Simulation summary

[PBEsol+DMFT] C15 TaCo2, La_Ta center, 1 of 8 replaced: largest lasting moment of a d shell in the paramagnet = 0.309 μB, largest instantaneous moment of a d shell = 1.508 μB
[PBEsol+DMFT] FeCo2Ga (Fm-3m), Ir substituting for Co, 1 in 16: largest lasting moment of a d shell in the paramagnet = 2.617 μB, largest instantaneous moment of a d shell = 2.813 μB
[PBEsol+DMFT] HfCrP (10-10) surface (P-62m), thickness t = 17.0 Å: largest lasting moment of a d shell in the paramagnet = 2.359 μB, largest instantaneous moment of a d shell = 2.936 μB
[PBEsol+DMFT] BaCuO6I (P312), S_O center, 16.7% S-doped: largest lasting moment of a d shell in the paramagnet = 0.898 μB, largest instantaneous moment of a d shell = 1.078 μB
[PBEsol+DMFT] Co2AgAl4 (R3m), (11-20) surface, 5.6 Å film: largest lasting moment of a d shell in the paramagnet = 1.271 μB, largest instantaneous moment of a d shell = 1.691 μB, mass enhancement of the quasiparticles = 2.699
[PBEsol+DMFT] ScCuZnAl (F-43m), Ti_Sc center, 1 of 8 replaced: largest lasting moment of a d shell in the paramagnet = 0.163 μB, largest instantaneous moment of a d shell = 1.692 μB
[PBEsol+DMFT] VGaO2 (11-20) surface (R-3m), thickness t = 5.5 Å: largest lasting moment of a d shell in the paramagnet = 0.256 μB, largest instantaneous moment of a d shell = 1.690 μB, mass enhancement of the quasiparticles = 1.287
[PBEsol+DMFT] LiMnF4 (010) surface (P2_1/c), thickness t = 4.6 Å: largest lasting moment of a d shell in the paramagnet = 3.927 μB, largest instantaneous moment of a d shell = 3.979 μB
[PBEsol+DMFT] TaMnCo2 (Fm-3m), Mo substituting for Mn, 1 in 8: largest lasting moment of a d shell in the paramagnet = 3.574 μB, largest instantaneous moment of a d shell = 3.730 μB
[PBEsol+DMFT] MnFe3 (110) surface (P4/mmm), thickness t = 5.9 Å: largest lasting moment of a d shell in the paramagnet = 2.890 μB, largest instantaneous moment of a d shell = 3.254 μB
[PBEsol+DMFT] TaRu2Fe (Fm-3m): largest lasting moment of a d shell in the paramagnet = 2.803 μB, largest instantaneous moment of a d shell = 2.974 μB
[PBEsol+DMFT] Fe2CoGaC (P2/m): largest lasting moment of a d shell in the paramagnet = 1.003 μB, largest instantaneous moment of a d shell = 1.972 μB